Calculated properties

r2SCAN+rVV10 with HSE06 band edges run on Pt(110)/InSb(110) Schottky contact (remark: this method failed a lab check: a barrier's change between two metals on one substrate) finished: electron barrier height = -0.152 eV, hole barrier height = 0.240 eV
r2SCAN+rVV10 with HSE06 band edges run on P-3m1 Ag2F(01-11) on F-43m BeSe(110) (remark: this method failed a lab check: a barrier's change between two metals on one substrate) finished: electron barrier height = 1.79 eV, hole barrier height = 1.54 eV
r2SCAN+rVV10 with HSE06 band edges run on Ag(110)/BiScO₃(010) Schottky contact (remark: this method failed a lab check: a barrier's change between two metals on one substrate) finished: electron barrier height = 0.723 eV, hole barrier height = 2.86 eV
r2SCAN+rVV10 with HSE06 band edges run on Cmcm ScSi(001) on P41212 TeO2(100) (remark: this method failed a lab check: a barrier's change between two metals on one substrate) finished: electron barrier height = 0.983 eV, hole barrier height = 3.14 eV
r2SCAN with HSE06 band edges run on CaGe on top of Si(100) finished: electron barrier height = 0.472 eV, hole barrier height = 0.647 eV
r2SCAN+rVV10 with HSE06 band edges run on MoSi₂(101)/Bi₄Si₃O₁₂(110) Schottky contact, coincidence cell 2 (remark: this method failed a lab check: a barrier's change between two metals on one substrate) finished: electron barrier height = 2.01 eV, hole barrier height = 2.82 eV
r2SCAN+rVV10 with HSE06 band edges run on Ag(111)/Sr₃GaN₃(0001) Schottky contact (remark: this method failed a lab check: a barrier's change between two metals on one substrate) finished: electron barrier height = -0.0521 eV, hole barrier height = 1.47 eV
r2SCAN+rVV10 with HSE06 band edges run on RuAl(110)/monolayer MoSSe (S side down) junction (remark: this method failed a lab check: a barrier's change between two contacts, against spectra) finished: electron barrier height = 0.662 eV, hole barrier height = 1.29 eV
r2SCAN+rVV10 with HSE06 band edges run on TmTl(100)/AgIn₅Se₈(001) Schottky contact (remark: this method failed a lab check: a barrier's change between two metals on one substrate; 4f levels left out) finished: electron barrier height = 0.464 eV, hole barrier height = 0.717 eV
r2SCAN+rVV10 with HSE06 band edges run on Os(0001)/LaAlO₃(112̄0) (rhombohedral perovskite type) interface finished: electron barrier height = 1.93 eV
r2SCAN with HSE06 band edges run on HfSi2 on GaP(110) (remark: this method failed a lab check: a barrier's change between two contacts on one III–V crystal; this method failed a lab check: a barrier's change between two nitrides or other such compounds on Si or Ge) finished: electron barrier height = 1.06 eV, hole barrier height = 1.18 eV
r2SCAN+rVV10 with HSE06 band edges run on Pnma PtSi(011) on I-42d AgGaTe2(110) (remark: this method failed a lab check: a barrier's change between two metals on one substrate) finished: electron barrier height = 0.520 eV, hole barrier height = 0.538 eV
r2SCAN+rVV10 with HSE06 band edges run on monolayer GaS on Mo(110) (remark: this method failed a lab check: a barrier's change between two contacts, against spectra) finished: electron barrier height = 0.849 eV, hole barrier height = 2.43 eV
r2SCAN+rVV10 with HSE06 band edges run on Ti₅Te₄(110)/NaI(100) Schottky contact (remark: this method failed a lab check: a barrier's change between two metals on one substrate) finished: electron barrier height = 1.92 eV, hole barrier height = 2.54 eV
r2SCAN+rVV10 with HSE06 band edges run on Nb₃Ge(100)/Ta₃I₇(001) Schottky contact (remark: this method failed a lab check: a barrier's change between two metals on one substrate) finished: electron barrier height = 0.506 eV, hole barrier height = 0.736 eV
r2SCAN+rVV10 with HSE06 band edges run on Pt(001) on HfO2(−111) (baddeleyite structure) finished: electron barrier height = 2.78 eV [expt.: Pt on HfO2: Schottky barrier for electrons 3.3 eV (film, from band gap minus valence band offset, XPS)]